First-principles data

indium antimonide [#216], CTB on (111), rotational twin, 2% biaxial compressive strain in-plane, periodic images 34 Å apart | TASK on r2SCAN geometries (remark: not checked against measurements; a shift away from the gap comes only from the repetition) | theoretical band-gap shrinkage: -0.003 eV | ΔE_v relative to the perfect crystal: 0.005 eV | conduction-band-edge shift with respect to the defect-free crystal, ΔE_CBM: 0.009 eV
baddeleyite (zirconia), substitutional Re on the Zr site, spin state with total moment 0 μB for defect charge -3 and 1 μB for defect charge -4, metastable form of the defect at charge -3 | r2SCAN (remark: one charge is never the lowest (negative U); a lower electronic state was found; such values missed their lab check) | lattice relaxation energy in charge state -3, starting from the relaxed structure of charge state -4: 0.89 eV | Huang–Rhys factor for lattice relaxation after the charge-state change -4 → -3, evaluated in charge state -3: 23 | 1D effective phonon energy ħΩ, charge -3, -3/-4 CCD: 30 meV | lattice relaxation energy in charge state -4, starting from the relaxed structure of charge state -3: 0.88 eV | Huang–Rhys factor for lattice relaxation after the charge-state change -3 → -4, evaluated in charge state -4: 23 | 1D effective phonon energy ħΩ, charge -4, -3/-4 CCD: 31 meV
Si(100)-(2×1), with one NH2 and one H on each dimer, and every NH2 on the same side of the row, reaction N-H* + GaMe3 → N-GaMe2* + CH4 (first ligand exchange), 1.18 nm² cell | transition-state theory on rev-vdW-DF2//r2SCAN+rVV10 (remark: r2SCAN+rVV10 missed its lab check on barriers) | log10 surface reaction rate constant (s⁻¹, from the adsorbed state, 300 °C): 4.4 | log10 surface reaction rate constant (s⁻¹, from the adsorbed state, 400 °C): 5.8
reduced-density amorphous InGaZnO₄ (ρ = 5.53 g cm⁻³), O atom (bonded to 1 In, 1 Ga and 1 Zn; 3.60 Å from the defect) at an O vacancy holding two H (charge +2; as one H on metal and a hydroxyl; the missing O was bonded to 1 Ga and 2 Zn; nearest metals Ga at 2.1 Å, Zn at 2.2 Å, Zn at 2.5 Å, Zn at 3.3 Å and Ga at 3.9 Å) | r2SCAN (remark: not checked against measurements; a learned potential made the glass; without the cell's charged background, about 0.2 eV higher per unit of positive charge; with the core hole its sign may differ) | initial-state ΔBE(O 1s) vs. the O mean in the defect-free film: 0.15 eV | O 1s binding energy shift without final-state effects, relative to the same atom in the absence of the defect: 0.06 eV
gaseous Si(SiH3)F2, name: difluoro(silyl)silicon | CCSD(T)//ωB97X-D3(BJ) (remark: not checked against measurements) | vertical ionization potential: 8.52 eV | EA_vert: 1.31 eV | electron affinity E(optimized neutral) − E(optimized anion): 1.96 eV | vertical detachment energy of the anion: 2.51 eV
bilayer-stepped 4H-SiC(0001), otherwise H-saturated, reaction F* + H* → HF(g) (recombinative desorption) at an atom of a step's edge and the lower terrace's nearest (C-F and Si-H), 2.62 nm² surface cell | transition-state theory on rev-vdW-DF2//r2SCAN+rVV10 (remark: r2SCAN+rVV10 missed its lab check on barriers) | log10 of the rate constant in s⁻¹ at 1100 °C: 5.6 | log10 of the rate constant in s⁻¹ at 1350 °C: 7.0 | log10 of the rate constant in s⁻¹ at 1600 °C: 8.0
Dy2O3 [Ia-3], interstitial W | G0W0 from r2SCAN + r2SCAN relaxation energies (remark: a lower state may be missing; spin-orbit coupling matters here, and is left out; less sure for a partly filled d or f shell; the host's gap may be too narrow; not converged with the cell's size; not checked against measurements) | (+/0) charge transition level above the VBM: 4.39 eV
gas-phase dissociative ionization e⁻ + La(iPr-fmd)2 → La(iPr-fmd)⁺ (rearranged) + iPr-fmd + 2 e⁻, iPr-fmd: N,N'-diisopropylformamidinato | ωB97M-V//ωB97X-D3(BJ) (remark: not checked against measurements) | thermochemical threshold at 0 K: 9.27 eV